Crystal; Symmetry; Method; Lowest direct bandgap relative to the fundamental bandgap (one-shot GW with spin-orbit interaction) [eV]
ZnTe; #216; G₀W₀@r2SCAN (with r2SCAN's spin-orbit coupling added); 0.00
fergusonite YNbO4; C2/c; G₀W₀@r2SCAN (with r2SCAN's spin-orbit coupling added); 0.16